According to MACE-MPA-0 (machine-learned potential), a neutral Se-on-Te antisite in Mo2Se3Te in P3m1 (24-atom cell, from the pure elements) (remark: doubtful: it includes the strain energy of another functional's geometry) has a defect formation enthalpy ΔH_f of -0.82 eV.

At the PET-OMAD-S (machine-learned potential) level, the (110) surface of LiZnN in F-43m (5.2 Å film) shows a surface energy of 1.16 J m⁻².

At the HSE06 hybrid DFT level, an atomically thin sheet of ZnPbO2 in P4mm, No. 99 (2 layers) (remark: doubtful) shows an electron affinity χ of 2.67 eV.

At the rigid-ion Morse (force field) level, Sn2SiGeO8 in Cmmm, No. 65 shows an average volume per atom of 10.4 Å^3/atom.

According to DFT-LDA, a Ti-for-W substitution in SnMn2W in Fm-3m, No. 225 (25% Ti) (remark: doubtful) has a DOS within ~0.4 eV of E_F of 0.704 states/eV per atom and a spin polarisation of the electronic states near the Fermi level of -12.05 %.

At the PBE+D3(BJ) level, Nb2W3S5Se5 in Cm shows a DOS within ~0.4 eV of E_F of 0.330 states/eV per atom.

At the SevenNet-l3i5 (machine-learned potential) level, a neutral O-site vacancy in B1 MgO (32-atom cell, O-rich) shows a defect formation enthalpy ΔH_f of 6.95 eV.

At the PBE+D3(BJ) level, Cd2LiAg3 in P-3m1, No. 164 (remark: doubtful: it includes the strain energy of another functional's geometry) shows a formation energy per atom of -0.15 eV/atom.

According to DFT (PBEsol), NaAgSc2TeSe3 in Pmmm (remark: doubtful: the cell and its end members may not have kept one structure) has an E_mix (ref. NaAgSc2Te4 and NaAgSc2Se4, both P4/mmm) of 25.55 meV atom⁻¹.

At the PET-MAD-S 1.6 (machine-learned potential) level, TiHfN2 in C2/m, No. 12 shows a formation energy per atom of -1.95 eV/atom.

At the PET-OMat-S (machine-learned potential) level, a NbTaN2(010) slab in Pmm2, No. 25 (4.4 Å film) shows a surface energy of 2.63 J m⁻².

According to HSE06@PBE, a beta-Y2Si2O7(110) slab (16.3 Å film) has a computed min. direct gap of 5.889 eV.

At the DFT (PBEsol) level, Mo2CaBaO8 in I-4, No. 82 (remark: doubtful) shows an orientationally averaged effective hole mass (harmonic average) of 2.485 m_e.

According to DFT (PBE), the (100) surface of Au9HgSn2 in C2 (4.4 Å film) has a WF of 4.66 eV.

According to DFT (PBE), ReTaSi4 in C2/m, No. 12 has a formation energy per atom of -0.38 eV/atom.

According to DFT (PBE), a S-for-Se substitution in stannite SnZnCu2Se4 (1 in 16) (remark: doubtful: it includes the strain energy of another functional's geometry) has a ΔE_sub of -0.10 eV.

According to DFT-LDA, an atomically thin sheet of Sn2SSe3 in P-3m1, No. 164 (2 layers) has a computed min. direct gap of 0.674 eV.

At the DFT (PBEsol) level, Hf3SiO8 in Immm, No. 71 shows an average volume per atom of 11.2 Å^3/atom.

At the r2SCAN meta-GGA level, a Bi-for-Te substitution (next to 1 Ti and 2 V) in a sheet of VTiTe4 (1 in 24) shows a WF of 4.86 eV.

At the r2SCAN meta-GGA level, an alpha-KBH4(110) slab in F-43m, No. 216 (4.7 Å film) shows an electron affinity χ of 0.78 eV.

According to MACE-MPA-0 (machine-learned potential), a neutral C vacancy in CdZnC4N4S4 in I-4 (28-atom cell, from the pure elements) (remark: doubtful: it relaxed to a cell whose proportions differ from the given one's by over 8%) has a defect formation enthalpy ΔH_f of 1.63 eV.

According to r2SCAN meta-GGA, an Al-for-Si substitution in SiGe in P-6m2, No. 187 (under +0.8% of biaxial strain in the (0001) plane, 2.78% Al) has a unit-cell parameter a of 3.938 Å, a c-axis lattice parameter of 6.454 Å, an average distance from the impurity site to the 4 nearest atoms of 2.446 Å and a relative change in volume per atom of 0.186 %.

At the DFT (PBEsol) level, Ir3Co in Pm-3m, No. 221 shows an aggregate shear-wave velocity V_S of 3.258 km/s and a Θ_D (elastic) of 456.3 K.

According to DFT (PBEsol), a Ni2GeSi(010) slab in P21/m, No. 11 (10.1 Å film) has a surface energy of 1.89 J m⁻².

According to r2SCAN meta-GGA, Ga substituting for Si (next to 4 Ge, 3 Nb, 1 Si and 2 W) in NbWGeSi3 in Pm (1 in 12) has a DOS within ~0.4 eV of E_F of 0.262 states/eV per atom.

According to DFT (PBE), an atomically thin sheet of ScSbSeTe2 in R3m, No. 160 (1 layer) (remark: doubtful) has an ionisation energy of 5.67 eV.

According to DFT-LDA, an AlGaPSb(11-20) slab in R3m, No. 160 (4.1 Å film) (remark: doubtful: it includes the strain energy of another functional's geometry) has a surface energy of 0.65 J m⁻².

At the DFT (PBE) level, a neutral In-on-Ga antisite in GaIn2NAs2 in P3m1, No. 156 (24-atom cell, from the pure elements) shows a defect formation enthalpy ΔH_f of 0.76 eV.

According to HSE06 hybrid DFT, the (010) surface of TiGeO4 in Cmmm (9.6 Å film) has an electron affinity χ of 6.25 eV.

At the PW91 level, B2 AlSc shows a DOS within ~0.4 eV of E_F of 0.519 states/eV per atom.

According to DFT (PBEsol), S substituting for N in rock-salt HfN in Fm-3m (1 in 16) has a DOS within ~0.4 eV of E_F of 0.298 states/eV per atom.

At the PBE+D3(BJ) level, In2ZnTe3Se in Cm, No. 8 shows a formation energy per atom of -0.35 eV/atom.